{"formula": "Ni3Cd2Sn2", "sg": "C2/m", "xc": "TPSS", "density of states within about 0.4 eV of the Fermi level [states/eV per atom]": 0.597}
{"formula": "GeSiCSn", "sg": "#156", "case": "N_C, 11.1% N doping", "xc": "r2SCAN+rVV10", "density of states within about 0.4 eV of the Fermi level [states/eV per atom]": 0.105}
{"formula": "PdCoOS", "sg": "R3m", "case": "F substituting for O, 1 in 7", "xc": "LAK", "density of states within about 0.4 eV of the Fermi level [states/eV per atom]": 0.242}
{"formula": "TaNbC2", "sg": "R-3m", "case": "neutral Ta vacancy, 28-atom cell", "xc": "DFT-PBE", "density of states within about 0.4 eV of the Fermi level [states/eV per atom]": 0.288}
{"formula": "Si₄Ge₃C", "sg": "#215", "case": "N_Ge, 1 of 12 replaced", "xc": "DFT (LDA)", "density of states within about 0.4 eV of the Fermi level [states/eV per atom]": 0.146}
{"formula": "Si₂CGe", "sg": "#160", "case": "Al_Si (3-fold site), 1 of 14 replaced", "xc": "DFT (LDA)", "density of states within about 0.4 eV of the Fermi level [states/eV per atom]": 0.179}
{"formula": "Ba2SrSi6", "sg": "P-1", "xc": "DFT-r2SCAN", "density of states within about 0.4 eV of the Fermi level [states/eV per atom]": 0.249}
{"formula": "TaSiC2", "sg": "P3m1", "case": "P substituting for C (next to 3 Si and 1 Ta), 25% P", "xc": "DFT-PBEsol", "density of states within about 0.4 eV of the Fermi level [states/eV per atom]": 0.249}
{"formula": "Pt3Cd", "sg": "Pm-3m", "xc": "DFT-PBEsol", "density of states within about 0.4 eV of the Fermi level [states/eV per atom]": 0.799}
{"formula": "copper hafnium antimonide CuHf₂Sb₃", "sg": "#115", "xc": "DFT-PBE", "density of states within about 0.4 eV of the Fermi level [states/eV per atom]": 0.532}
{"formula": "niobium molybdenum sulfide NbMoS₄", "sg": "#8", "case": "Ta_Nb, 25% Ta doping", "xc": "DFT (LDA)", "remark": "doubtful", "density of states within about 0.4 eV of the Fermi level [states/eV per atom]": 0.433}
{"formula": "strontium copper oxide SrCuO₂", "sg": "#63", "case": "neutral V_O (6-fold site), simulation box of 32 atoms", "xc": "DFT-PBEsol", "density of states within about 0.4 eV of the Fermi level [states/eV per atom]": 0.220}
{"formula": "titanium tantalum silicide TiTaSi₂", "sg": "#166", "xc": "DFT-PBE", "density of states within about 0.4 eV of the Fermi level [states/eV per atom]": 0.564}
{"formula": "Zr₂CN", "sg": "#47", "case": "B_N, in-plane biaxial strain of +3%, (100) orientation (pseudocubic {110}), 1-in-8 substitution", "xc": "DFT-PBEsol", "density of states within about 0.4 eV of the Fermi level [states/eV per atom]": 0.233}
{"formula": "Ta₂NbCN₂", "sg": "#1", "case": "Hf_Nb, 1 of 6 replaced", "xc": "DFT-PBEsol", "density of states within about 0.4 eV of the Fermi level [states/eV per atom]": 0.263}
{"formula": "MoVS₂Se₂", "sg": "#156", "xc": "DFT (LDA)", "density of states within about 0.4 eV of the Fermi level [states/eV per atom]": 0.415, "largest spin moment on one atom [μB]": 0.000}
{"formula": "tantalum molybdenum sulfide TaMoS₄", "sg": "#187", "case": "neutral V_Ta, simulation box of 24 atoms", "xc": "PBE+D3(BJ)", "density of states within about 0.4 eV of the Fermi level [states/eV per atom]": 0.284}
{"formula": "hafnium niobium tin sulfide HfNbSnS₆", "sg": "#156", "case": "Zr_Hf, 1 of 4 replaced", "xc": "PBE+D3(BJ)", "density of states within about 0.4 eV of the Fermi level [states/eV per atom]": 0.249}
{"formula": "Ta₂VCo₆Ni₃ intermetallic", "sg": "#160", "xc": "DFT-r2SCAN", "remark": "doubtful", "density of states within about 0.4 eV of the Fermi level [states/eV per atom]": 0.539, "spin polarisation near the Fermi level [%]": -47.23, "largest spin moment on one atom [μB]": 1.118, "energy of mixing from VCo2Ni and TaCo2Ni in the R-3m structure [meV/atom]": 13.60}
{"formula": "In₃PSb₂", "sg": "#156", "case": "Pb_In (next to 4 Sb), 1 of 12 replaced", "xc": "r2SCAN+rVV10+SOC", "density of states within about 0.4 eV of the Fermi level [states/eV per atom]": 0.128}
{"formula": "manganese ruthenium platinum phosphide Mn₂RuPtP₂", "sg": "#31", "case": "Co_Mn (3-fold site), 12.5% Co doping", "xc": "DFT-PBEsol", "density of states within about 0.4 eV of the Fermi level [states/eV per atom]": 0.506, "spin polarisation near the Fermi level [%]": -27.00, "net spin moment of the cell [μB]": 22.04, "largest spin moment on one atom [μB]": 2.951}
{"formula": "pyrite-type copper disulphide", "case": "Se_S, 1 of 16 replaced", "xc": "DFT-r2SCAN", "density of states within about 0.4 eV of the Fermi level [states/eV per atom]": 0.477}
{"formula": "WNbS₃Te", "sg": "#156", "xc": "r2SCAN+rVV10", "remark": "doubtful", "density of states within about 0.4 eV of the Fermi level [states/eV per atom]": 0.472}
{"formula": "ordered Sn₀.₅Ge₀.₅", "sg": "#11", "case": "neutral Snᵢ, simulation box of 24 atoms", "xc": "DFT-PBE", "density of states within about 0.4 eV of the Fermi level [states/eV per atom]": 0.251}
{"formula": "ThCu2Si2", "sg": "I4/mmm", "case": "neutral Cu vacancy, 25-atom cell", "xc": "DFT-r2SCAN", "density of states within about 0.4 eV of the Fermi level [states/eV per atom]": 0.273}
{"formula": "beta-brass (CuZn)", "sg": "#221", "xc": "DFT-PBE", "remark": "doubtful", "density of states within about 0.4 eV of the Fermi level [states/eV per atom]": 0.243}
{"formula": "Ti₅CN₄", "sg": "#166", "case": "O_N (site 2 of 2), 8.33% O doping", "xc": "DFT-PBE", "density of states within about 0.4 eV of the Fermi level [states/eV per atom]": 0.389}
{"formula": "WTaS₂Se₂", "sg": "#187", "case": "neutral V_Se, simulation box of 24 atoms", "xc": "PBE+D3(BJ)", "remark": "doubtful", "density of states within about 0.4 eV of the Fermi level [states/eV per atom]": 0.330}
{"formula": "indium copper oxide InCu₃O₂", "sg": "#166", "xc": "DFT-PBEsol", "density of states within about 0.4 eV of the Fermi level [states/eV per atom]": 0.110}
{"formula": "VMn₇CN", "sg": "#123", "xc": "DFT-r2SCAN", "remark": "doubtful", "density of states within about 0.4 eV of the Fermi level [states/eV per atom]": 0.816, "spin polarisation near the Fermi level [%]": 10.56, "largest spin moment on one atom [μB]": 3.321}
{"formula": "ordered W₀.₅Mo₀.₅P₁.₅As₀.₅", "sg": "#8", "xc": "DFT-r2SCAN", "density of states within about 0.4 eV of the Fermi level [states/eV per atom]": 0.167}
{"formula": "cadmium tin mercury telluride CdSnHg₂Te₄", "sg": "#123", "xc": "DFT-PBEsol", "density of states within about 0.4 eV of the Fermi level [states/eV per atom]": 0.381}